First-principles data

SrPd2SnP (I4mm), +2.4% biaxial strain in the (001) plane, other dimensions held
functional: LDA
DOS near E_F (about ±0.2 eV): 0.458 states/eV per atom